Simulation summary

Compound; System; Method; Remark; Stable charge state at the a-InGaZnO4 VBM [e]; Most stable charge state when EF lies at the CBM of a-InGaZnO4 [e]
V_O–H complex near the a-SiO2/a-InGaZnO4 interface, model 2; z = 3.2 Å into amorphous InGaZnO4, with z = 0 at interface 1; HISS; "one site in one model; shallow levels aren't counted; the passivant doesn't stay bonded at the defect; includes a wider rearrangement of the stack"; 3; 1
near-interface Al_Ga in an a-Al2O3/a-InGaZnO4 stack; z = 2.2 Å into amorphous InGaZnO4, with z = 0 at interface 1; TASK; "one site in one model; shallow levels aren't counted; includes a wider rearrangement of the stack"; 2; 0.00